Calculated properties

Compound, Space group, Case, Theory, Mean nearest-neighbour (NN) spacing [Å], Shortest center-to-vertex distance in the Sb coordination polyhedron [Å], Longest center-to-vertex distance in the Sb coordination polyhedron [Å]
Ag5In3Sb4, No. 25, under +1.8% shear between [001] and [010], GGA-PBEsol, 2.936, 2.892, 3.314